Simulation summary

| Crystal | Space group | System | Method | Mean atomic volume [Å^3/atom] |
|---|---|---|---|---|
| monoclinic N2 Se2 Sr5 | No. 12 | biaxial ε$_{∥}$ = -3%, (001) plane | r2SCAN | 25.6 |
| tetragonal Pb2 S1 Sn2 Te3 | No. 123 | - | r2SCAN | 31.9 |